Q: What does r2SCAN+U give for BiCoO3 (P21/c)?
A: The magnetic moment is 0.27 μB/atom.

Task: estimate the r2SCAN+rVV10 result for AlCuP4Si2 (I-4).
Answer: magnetic moment 0.00 μB/atom

Task: estimate the r2SCAN meta-GGA result for ZrNiGa (P63/mmc).
Answer: magnetic moment 0.08 μB/atom

Q: What does HSEsol give for Be3Rb2Se3Te (Cc)?
A: The magnetic moment is 0.00 μB/atom.